DFT results

When O_i near the a-Al$_{2}$O$_{3}$/a-SiO$_{2}$ interface (4.7 Å from interface 1 in a-Al$_{2}$O$_{3}$, coordinated by 2 Al and 1 O in the +1 charge state and by 3 Al in the -2 charge state) is calculated with HSE06 (remark: one site in one model; the glass itself may hold the carrier; includes a wider rearrangement of the stack; its depth differs with its charge; this method missed its lab check; includes rebonding), the ε$_{vert}$(+1→0) − E$_{VBM}$(a-Al$_{2}$O$_{3}$) is 3.02 eV, the relaxation energy after the vertical transition from charge +1 to 0 is 2.98 eV and the mass-weighted displacement ΔQ between charge states +1 and 0 is 14.4 amu^½ Å.